Computed values

Crystal  Case  Functional  Remark  Atomic layer deposition window, upper temperature (scanned 50–400 °C) [°C]
thermal atomic layer deposition of rhodium on Rh(111) by sequential exposure to CpRh(CO)2, NH<sub>3</sub> and H<sub>2</sub>  doses: 10 Pa for 2 s then 100 Pa for 10 s then 100 Pa for 10 s, with 5 s purges  a mean-field microkinetic model on RPBE//rev-vdW-DF2 (worse than guessing on published processes)  this model missed its lab check; the model has no sink for the precursor's carbon, so any that stays limits growth; no sign that the precursor is stable; near this end, may be a numerical spike; near this end, a gap in growth may be false, as a full layer can jam in the model  75